First-principles data

LuTiO3 [P63/mmc] | r²SCAN | ρ: 7.31 g/cm³ | formation energy with respect to competing phases: 62 meV per atom | E_coh per atom: 6.96 eV per atom | density of states at the Fermi energy: 0.50 per eV per atom
Lu2CuRuO6 [P2_1/c] | a study of an altermagnet's splitting in HSE06 (with r²SCAN's k-mesh correction) (remark: from a coarse k-mesh) | mean altermagnetic spin-splitting energy calculated with the HSE06 hybrid functional: 0.058 eV
VNCl [Pmmn] | r²SCAN+rVV10 | mean atomic volume: 15.4 Å³/atom
TiNiB [Pnma] | the learned potential PET-OMATPES, at its own relaxed structure and not DFT's | volume V after geometry optimisation with a machine-learned force field: 10.34 Å³/atom | formation energy from a machine learning potential at its own optimized geometries: -0.694 eV per atom | MLIP energy above competing phases (MLIP-relaxed structures): 85 meV per atom
Na5InO4 [P2_12_12] | r²SCAN | ρ: 3.37 g/cm³ | E_coh per atom: 3.45 eV per atom
Au2AlCrO4 [P-3m1] | r²SCAN+U | ρ: 9.64 g/cm³ | formation energy with respect to competing phases: 16 meV per atom
Ba2SrWO6 [P21/c] | PBEsol | mean atomic volume: 15.5 Å³/atom
LaPtBe4 [P-6m2] | r²SCAN | mean atomic volume: 14.3 Å³/atom